Calculated properties

compound; space group; case; method; remark; result
wurtzite gallium(III) nitride; P6_3mc; Fe interstitial, M_tot = 5 μ_B at q = +3, M_tot = 4 μ_B at q = +2; DD-r2SCAN; such values missed their lab check; PL FWHM (0 K, electron capture, initial charge +3) 0.37 eV
alpha-aluminum oxide; R-3c; Bi atom occupying an Al lattice site, M_tot = 1 μ_B at q = +1, M_tot = 0 μ_B at q = 0; r²SCAN; such values missed their lab check; "PL FWHM (0 K, electron capture, initial charge +1) 0.64 eV; emission FWHM at 0 K for hole capture in charge state 0 0.59 eV"
c-silicon; -; Sb on a lattice site next to a Si interstitial, M_tot = 1 μ_B at q = +2, M_tot = 0 μ_B at q = +1; HSE06; "it has rearranged away from the named sites; the pair isn't bound at some charges; such values missed their lab check"; PL FWHM (0 K, electron capture, initial charge +2) 0.12 eV